Crystal & Space group & System & Functional & Remark & Result \\
\hline
tetragonal SrTiO3 & I4/mcm & cobalt dopant on a titanium site, charge +1, spin 1, about C1 symmetry, nucleus: O with 1 Co at 1.86 Å, 1 Ti at 2.11 Å and 3 Sr at 2.65 to 2.75 Å, 1.86 Å from the atom with the most spin & r²SCAN on HSE06 geometries & a lower, rearranged state exists; some of the distortion may be the host's own & ¹⁷O quadrupole coupling constant -9.21 MHz; atomic spin population (Voronoi partitioning) -0.043 electrons \\
CaMgSi2O6 in non-crystalline form & - & one Ar atom & PBE0-D3(BJ) on r²SCAN+rVV10 geometries & not checked against measurements; a learned potential made the glass & E_sol (most stable site, vs. free gas, < 0 if bound, median of 5 cells) 0.67 eV \\
amorphous ternary oxide containing indium and gallium in a mole ratio of 1 to 1 & - & O atom (neighbours Ga at 1.85 Å (which has 5 O), Ga at 2.02 Å (5 O), In at 2.19 Å (6 O), In at 2.31 Å (6 O)), defect-free, melt-quenched sample 8 & DFT (r2SCAN) & not checked against measurements; a learned potential made the glass & O 1s binding energy shift in the initial-state approximation, relative to the O mean in the pristine film -0.01 eV \\
alpha-Al2O3 & R-3c & interstitial iron atom, q = +1, S = 3/2, without phonon–carrier scattering, n_def = 1×10²⁰ cm⁻³ & HSE06 (partly with r²SCAN force constants) + T-matrix and Boltzmann transport & the same calculation in r2SCAN missed its lab check on dopants that give free carriers; the defect's scattering is probably a little low; leaves out scattering by the defect's spin or reorientation & in-plane (⊥ c) lattice thermal conductivity at 300 K 26.3 W m⁻¹ K⁻¹; lattice thermal conductivity along the c axis at 300 K 27.9 W m⁻¹ K⁻¹ \\
Ge(111) with a single hydrogen atom chemisorbed on each first-layer germanium atom & - & etch step (*Ge)SiH2Cl + HF(g) + H2O(g) → *GeH + H2O(g) + SiH2ClF(g) (HF breaking the last Si-Ge back bond, with H2O as the proton's relay), cell area 1.25 nm² & HSE06-D3(BJ)//r²SCAN+rVV10 with a ωB97M-V cluster correction & not checked against measurements & co-adsorption energy of the two reactant molecules (negative if bound) -0.71 eV; ΔE_rxn with reactants and products at infinite separation -0.89 eV; energy change on forming the adsorbed products from the separated reactants -1.39 eV; energy required to desorb both gaseous products 0.50 eV \\
amorphous In-Ga oxide (In:Ga = 2:1) & - & Ga atom (bonded to 4 O; 3.67 Å from the defect) at interstitial H (charge -1; as H on metal; nearest metals In at 1.7 Å, Ga at 2.6 Å, In at 2.8 Å, In at 3.0 Å and In at 3.4 Å) & LAK on r²SCAN geometries & such values missed their lab check; a learned potential made the glass; usually not the lowest form at this charge; includes a lasting rearrangement of the glass & quadrupole interaction constant C_Q of the ⁷¹Ga nucleus 25.7 MHz \\
monoclinic ZrO2 & P21/c & niobium dopant on a zirconium site adjacent to a fluorine dopant on an oxygen site, charge +1, spin 1/2, on the O site with 3 Zr at a mean 2.09 Å, about C1 symmetry, nucleus: Nb with 6 O at 1.99 to 2.22 Å and 1 F at 2.23 Å, part of the defect and with the most spin & DD-PBE0 on HSE06 geometries & not checked against measurements & eQV_zz/h of the ⁹³Nb nucleus 97.8 MHz \\
bare Au(111) & - & band of the rock of CH3 bonded to Si (mixed with the antisymmetric Si-C stretch of CH3 bonded to Si; the 3rd highest in wavenumber of 3 such; 2 modes per cell) at the reacting site after the step SiMe3(NMe2) → SiMe3* + NMe2*, 1.2 nm² cell & DFT-PBEsol & not checked against measurements; the real surface's full reconstruction is left out; the product may have lower forms & absolute IR intensity A per cell (E-field perpendicular to the surface) 0.0 km/mol \\
Si2N2O in non-crystalline form & - & reaction Si-N + H2S → Si-SH + H-N of one molecule with one Si-N bond, attack at Si bearing 1 O and 3 N, one 1.73 Å bond chosen as representative, leaving N attached to 3 Si with its other bonds 108° and 111° from it & transition-state theory on r²SCAN+rVV10 & not checked against measurements; a learned potential made the glass; the attacked bond doesn't fully break; no tunnelling or back reaction & lg A at 25 °C (prefactor A in s⁻¹, incl. ZPVE contribution) 13.2; log10 of the rate constant in s⁻¹ from the pre-reaction complex at 400 °C -22.3; log10 per-bond rate (s⁻¹, equilibrated with 1 bar of gas, 400 °C) -31.2; lg A at 400 °C (prefactor A in s⁻¹, incl. ZPVE contribution) 12.6; log10 of the rate constant in s⁻¹ from the pre-reaction complex at 900 °C -7.6; log10 per-bond rate (s⁻¹, equilibrated with 1 bar of gas, 900 °C) -15.9 \\
hydroxylated wurtzite ZnO(10-10) with 3.0 terminal OH, 3.0 bridging OH and 3.0 H2O per nm² & - & C atom (in C4H12NSi; bonded to 3 H and C; one of 2 alike) of the adsorbed product of the step O-H* + SiH2(NEt2)2 → O-SiH2(NEt2)* + HNEt2, surface coverage 0.75 nm⁻² & HSE06 ΔSCF on r²SCAN+rVV10 geometries & not checked against measurements; the product may have lower forms & shift in C 1s core-electron binding energy from that of C bonded to 3 H and C in gas-phase SiH2(NEt2)2 -0.74 eV \\
AlN (aluminum nitride) & - & titanium dopant on an aluminum site, charge 0, spin 1/2, about Cs symmetry, nucleus: Al with 4 N at 1.88 to 1.90 Å, 3.16 Å from the atom with the most spin, mean of 2 alike & r²SCAN on HSE06 geometries & the isotropic part lacks core polarization & ²⁷Al Fermi contact coupling A_iso 9.88 MHz; ²⁷Al dipolar hyperfine coupling b (A∥ = a_iso + 2b) 1.00 MHz \\
the reaction Al(CH3)* → Al* + CH3* on Al/Co-terminated CoAl(110) precovered with 7.7 Al(CH3) per nm² & - & 0.91 nm² cell & harmonic transition-state theory on RPBE//rev-vdW-DF2 & may include the slab's own magnetism; no saddle, and the path may rise further & log10(k1/s⁻¹), forward step, T = 200 °C -8.2; log10(k1/s⁻¹), forward step, T = 300 °C -4.4; log10(k1/s⁻¹), forward step, T = 400 °C -1.7; log10 of the reverse reaction rate per site in s⁻¹ at unit coverages and 300 °C 13.1 \\
perovskite superlattice with SrTiO3 and CaTiO3 layered parallel to the (110) plane & - & 1 and 3 cation planes in turn, stress-free, space group Pcc2 & DFT-PBEsol & not checked against measurements & minimum Γ-point optical phonon wavenumber (80-atom cell, without LO/TO splitting) 74 cm⁻¹; ω_max(Γ) (optical modes, 80-atom cell, no LO-TO splitting) 810 cm⁻¹ \\
second transition state in the aqueous cleavage of the Si-N bond of Si(NHSiH3)2(OH)-NHSiH3 (a cluster model of silicon nitride) by HO2⁻ (keeping its O-O bond) & - & 3 further explicit waters, etchant at 1 mol/L, associative path; at this point: H transfer & ωB97M-V/SMD//B3LYP-D4 & - & Wiberg bond index of the Si–N bond to the leaving group 0.75; IAO partial charge of the central Si 1.73 e; q_IAO(leaving N) -1.16 e \\
HfO2 & Pca21 & Al on Hf's site next to Sc on Hf's site, charge -1, spin 1/2, about C1 symmetry, nucleus: Hf with 7 O at 2.06 to 2.33 Å, 3.61 Å from the atom with the most spin & DD-PBE0 on HSE06 geometries & this charge is never the stable one; the electron may be partly the host's own & atomic spin population (Voronoi partitioning) -0.001 electrons \\
a single Pt adatom at a B step (with a triangular microfacet) of Ru(0001) & - & - & RPBE & - & energy at the lower step edge relative to the terrace -0.602 eV \\
gaseous BClI2 & - & name: chlorodiiodoborane & binary-encounter-Bethe (BEB) theory on G0W0 levels//ωB97X-D3(BJ) & not checked against measurements & total electron-impact ionization cross section at 70 eV 15.7 Å²; total electron-impact ionization cross section at 100 eV 14.5 Å²; total electron-impact ionization cross section at 200 eV 10.6 Å²; total electron-impact ionization cross section at 500 eV 5.88 Å²; total electron-impact ionization cross section at 1000 eV 3.47 Å² \\
BN & F-43m & missing boron atom adjacent to a silicon dopant on a boron site, charge -1, spin 1/2, about Cs symmetry, nucleus: N with 2 B at 1.47 Å and 1 Si at 1.62 Å, 2.64 Å from the atom with the most spin & r²SCAN on HSE06 geometries & - & e²Qq/h (¹⁴N) -2.51 MHz; atomic spin population (Voronoi partitioning) 0.030 electrons \\
one O atom on free-standing monolayer h-BN with a six-atom hole (one ring) & - & - & HSE06-D3(BJ) on r²SCAN+rVV10 geometries & barely checked against measurements & binding energy Eb at the lowest-energy site (with respect to the isolated atom, positive for binding) 5.31 eV; deepest-site energy referenced to half the gas-phase O2 energy, negative if favorable -2.63 eV; deepest-site energy with respect to the adsorbed atom on the undefected layer -3.92 eV \\
reaction Rh(CH2CHCHCH2)(Cp)* → Rh(cyclo[CCHCHCHCH])(CH2CHCHCH2)* + H* on Rh(211) precovered with 7.9 O per nm² & - & supercell area of 1.78 nm² & RPBE//rev-vdW-DF2 & the surface itself rearranges; the layer rearranges into a higher form than its reference, and a lower one may exist & saddle-point energy with respect to the gaseous reactant 1.72 eV; transition-state energy relative to that on the clean surface, both referenced to the gas phase 2.39 eV \\
amorphous GaF3 (a-GaF3) & - & ligand transfer F* + Hacac → acac* + HF, which hands acac to a top Ga atom (originally bonded to 5 F), 1.39 nm² supercell & RPBE//r²SCAN+rVV10 & r2SCAN+rVV10 missed its lab check on barriers; a lower path may exist; one site of one small amorphous model; other bonds change too; the product has a lower form & maximum energy climb along the path through desorption, from any state to a later one 0.89 eV \\
(111) surface of SrF2 & - & reaction Sr* + 2 F* + CO(g) → Sr vacancy + SrF2(CO)(g) at a top Sr atom (originally bonded to 7 F), 1.29 nm² supercell & r²SCAN+rVV10 & not checked against measurements & overall reaction energy per atom removed 6.44 eV \\
GaN (gallium nitride) & - & tin dopant on a gallium site adjacent to a manganese dopant on a gallium site, total spin moment of 4 μB in the +1 charge state and 5 μB in the 0 charge state & HISS + one-dimensional multiphonon theory with HSE06 coupling & other routes probably dominate; such values missed their lab check badly, and real capture can be far faster & direct multiphonon electron capture cross-section at 300 K, charge state +1 2.6e-23 cm² \\
cubic SrTiO3 (Pm-3m) with Nb on 12.5% of the Ti sites (2.1×10²¹ cm⁻³) & - & periodic array of neutral dopants, at the undoped r2SCAN lattice, no spin-orbit coupling & TASK on r²SCAN geometries & not checked against measurements; forms that distort the whole host were lower & carrier group velocity at the Fermi surface divided by that of the pristine host band, corrected for the array's zone folding 1.06; unfolded-band spectral weight at kF 97 %; projection of the band onto Nb atoms at the Fermi surface 11 %; band weight on replaced host atom (undoped, at FS) 12 % \\
SiH2I2 adsorbed on bare rutile TiO2(110) & - & coverage 0.87 per nm², intact & r²SCAN+rVV10 & at best metastable, as a reacted form is lower in r2SCAN+rVV10 & shortest I(adsorbate)-Ti(surface) bond length 3.30 angstrom; largest change in I-Si bond length on adsorption 0.012 angstrom; largest change in Si-H bond length on adsorption -0.005 angstrom \\
silicon-rich hydrogenated amorphous silicon nitride (SiN:H) with 13% H (modelled as Si52N56H16) & - & reaction Si-H + HBr → Si-Br + H2 of one molecule with one Si-H bond, at one 1.48 Å bond picked as typical, with the attacked Si bonded to 1 H, 2 N and 1 Si, and the leaving H to 1 Si & r²SCAN+rVV10 & this method missed its lab check on reaction energies; the glass is a bond-switching model & ΔG of reaction with the byproduct outgassed at 25 °C, 1 bar per gas -0.05 eV; ΔG of reaction with the byproduct outgassed at 400 °C, 1 bar per gas 0.06 eV; ΔG of reaction with the byproduct outgassed at 900 °C, 1 bar per gas 0.19 eV \\
amorphous ternary oxide containing indium and gallium in a mole ratio of 1 to 5 & - & O atom (bonded to 1 In and 2 Ga; 3.90 Å from the defect) at an O vacancy holding one H (charge +1; as H on metal; the missing O was bonded to 3 Ga; nearest metals Ga at 1.5 Å, Ga at 1.9 Å, Ga at 3.4 Å, Ga at 3.6 Å and Ga at 3.6 Å) & LAK on r²SCAN geometries & such values missed their lab check; a learned potential made the glass; includes a lasting rearrangement of the glass & ¹⁷O QCC (C_Q) 5.38 MHz \\
substitutional nitrogen (N_O) near the interface in an amorphous Al2O3-on-InGaZnO4 stack, both layers amorphous & - & 1.8 Å from interface 2 in a-InGaZnO4, coordinated by 2 In and 2 Zn & TASK & one site in one model; includes a wider rearrangement of the stack; not converged with the cell's size; an unsure charge correction; the same calculation in HSE06 missed its lab check & (+5/+4) charge transition level above the VBM of amorphous InGaZnO4 1.23 eV; (+4/-1) charge transition level above the VBM of amorphous InGaZnO4 1.11 eV \\
SiHI2 on Si-terminated Mo3Si(110) with 11.8 preadsorbed Si atoms per nm² & - & supercell area of 1.35 nm² & r²SCAN+rVV10//rev-vdW-DF2 & the same calculation in rev-vdW-DF2 missed its lab check on clean surfaces & ΔE_form with HI, SiH4 and H2 gases as the energy reference -2.62 eV \\
α-cristobalite SiO2(101) surface with 4.9 single silanol groups per nm² & - & band of the O-H stretch of hydrogen-bonded OH bonded to Si (one mode per cell) at the reacting site after the step O-HfBr3* + H2S → O-HfBr2(SH)* + HBr (earlier: HfBr4 binds at O-H and loses Br as HBr), 1.6 nm² surface cell & DFT-PBEsol & such values missed their lab check in r2SCAN+rVV10; the product may have lower forms & band position (harmonic approximation) 3182 cm⁻¹ \\
the reaction Ti(N(CH3)2)3Cp(g) + [AlI3]2(g) + 3 H2(g) → TiAl(s) + AlCp(g) + 3/2 HN(CH3)2(g) + 3/2 CH3NCH2(g) + 6 HI(g) & - & - & CCSD(T) with measured sublimation enthalpies and rev-vdW-DF2's formation energy of the solid & - & change in enthalpy on reaction, ΔH, at 298 K 10.69 eV \\
hexafluoroacetylacetone (enol) adsorbed on fluorinated bixbyite Y2O3(111), with 3.1 bridging F per nm² & - & coverage 0.52 per nm², reacted: split into C5HO2F6 (on Y) and H (on O), 1 O-H bond opened & ωB97M-V//r²SCAN+rVV10 & not checked against measurements; other products may be lower & energy change on reactive adsorption of the gas-phase molecule (negative if exothermic) -3.08 eV \\